Calculated properties

Crystal, Space group, System, Theory, Remark, Result
Mg2PdGa8, P4/mmm, "neutral Ga-site vacancy (site 1 of 3), 33-site supercell", PBEsol, doubtful: a reported test of magnetic order or of stability may not show what is said of it, electronic density of states near the Fermi level (within about 0.4 eV) 0.338 states/eV per atom
In3Al3PAs5, Pm, "Te substituting for As (site 3 of 5), 1 in 10", r²SCAN+rVV10, doubtful, energy of substitution 1.13 eV
Nb4VIr5, P4/mmm, -, LDA, -, electronic density of states near the Fermi level (within about 0.2 eV) 0.913 states/eV per atom
BaMnIrAs2, I-4m2, "(100) facet, thickness t = 5.9 Å", PBEsol, not the ground state, magnetization M 0.66 μB per atom